We ran HSE06 on an Al vacancy near the interface of SiO$_2$ on the polar faces of Al$_{0.25}$Ga$_{0.75}$N (3.9 Å into the Al$_{0.25}$Ga$_{0.75}$N from interface 2 (N-face (000-1) Al$_{0.25}$Ga$_{0.75}$N against SiO$_2$), site bonded to 4 N) (remark: one site in one model; the defect moves or rebonds away from this site; this method missed its lab check) and found that its isotropic part of the 14N hyperfine tensor at the atom with the largest spin, charge state +4 is 25.4 MHz. We ran HSE06+D3(BJ) on a Se vacancy with added NH near the interface of amorphous HfO2 on monolayer WSe2 (1.6 Å from interface 1, on the WSe$_2$ monolayer side) (remark: one site in one model; the passivant doesn't stay bonded at the defect; this method missed its lab check) and found that its isotropic part of the 14N hyperfine tensor at the atom with the largest spin, charge state +1 is 27.1 MHz. When O-site N near the a-HfO$_2$/a-In$_3$GaZn$_2$O$_8$ interface (a-HfO$_2$ side, 0.5 Å from interface 1, local coordination 2 Hf + 1 In + 1 Zn) is calculated with HSE06 (remark: one site in one model; this method missed its lab check), the isotropic part of the 14N hyperfine tensor at the atom with the largest spin, charge state +4 is 40.2 MHz. We ran HSE06 on an O vacancy next to 2 substitutional N on 2 neighboring O sites, near the interface of amorphous La$_2$O$_3$ on amorphous SiO$_2$ (0.5 Å deep in a-La$_2$O$_3$, measured from interface 1) (remark: one site in one model; this method missed its lab check) and found that its isotropic part of the 14N hyperfine tensor at the atom with the largest spin, charge state +3 is 19.2 MHz. When oxygen vacancy with incorporated nitrogen near the interface between amorphous HfO$_2$ and the amorphous In$_2$O$_3$ beneath it (6.5 Å deep in a-In$_2$O$_3$, measured from interface 1) is calculated with HSE06 (remark: one site in one model; the defect moves or rebonds away from this site; its depth differs with its charge; this method missed its lab check), the isotropic part of the 14N hyperfine tensor at the atom with the largest spin, charge state +4 is 49.0 MHz. We ran HSE06 on interstitial oxygen close to the interface between SiO$_2$ and GaN(1-100) (5.4 Å into the GaN from interface 1, bonded to 4 Ga at charge +2, bonded to 1 Ga + 1 N at charge 0) (remark: one site in one model; the defect moves or rebonds away from this site; this method missed its lab check) and found that its isotropic part of the 14N hyperfine tensor at the atom with the largest spin, charge state +1 is 29.0 MHz. We ran HSE06 on an O vacancy with 2 N in place of 2 O beside it near the interface of Al2SiO5 on GaN(0001) (depth 0.8 Å in a-Al$_2$SiO$_5$ from interface 1 with the Ga face (0001) of GaN) (remark: one site in one model; its depth differs with its charge; this method missed its lab check) and found that its isotropic part of the 14N hyperfine tensor at the atom with the largest spin, charge state +1 is 26.4 MHz. We ran HSE06 on N on O's site near the interface of amorphous SiO2 on amorphous InGaZnO4 (6.5 Å into the amorphous InGaZnO4 from interface 1, at a site bonded to 1 Ga + 1 In + 1 Zn) (remark: one site in one model; this method missed its lab check) and found that its isotropic part of the 14N hyperfine tensor at the atom with the largest spin, charge state +4 is 45.2 MHz. When N on O's site near the interface of amorphous Al2O3 on amorphous InGa3Zn2O8 (2.5 Å into the amorphous InGa3Zn2O8 from interface 1, at a site bonded to 2 Ga + 2 Zn) is calculated with HSE06 (remark: one site in one model; this method missed its lab check), the isotropic part of the 14N hyperfine tensor at the atom with the largest spin, charge state +4 is 44.2 MHz. When an Al vacancy near the interface of Si$_3$N$_4$ on the polar faces of Al$_{0.25}$Ga$_{0.75}$N (5.8 Å into the Al$_{0.25}$Ga$_{0.75}$N from interface 1, the metal face, (0001), of Al$_{0.25}$Ga$_{0.75}$N against Si$_3$N$_4$, site bonded to 4 N) is calculated with HSE06 (remark: one site in one model; the defect moves or rebonds away from this site; this method missed its lab check), the isotropic part of the 14N hyperfine tensor at the atom with the largest spin, charge state +4 is 28.0 MHz. We ran HSE06 on an Al vacancy near the interface of pseudomorphic Al0.5Ga0.5N on GaN(0001) (3.5 Å into the Al0.5Ga0.5N from interface 2, the N face, (000-1), of GaN against Al0.5Ga0.5N, at a site bonded to 4 N) (remark: one site in one model; the defect moves or rebonds away from this site; this method missed its lab check) and found that its isotropic part of the 14N hyperfine tensor at the atom with the largest spin, charge state +2 is 53.7 MHz. When N on O's site with added F near the interface of amorphous Al2O3 on amorphous InGaZnO4 (6.5 Å into the amorphous InGaZnO4 from interface 1) is calculated with HSE06 (remark: one site in one model; this method missed its lab check), the isotropic part of the 14N hyperfine tensor at the atom with the largest spin, charge state +2 is 18.0 MHz.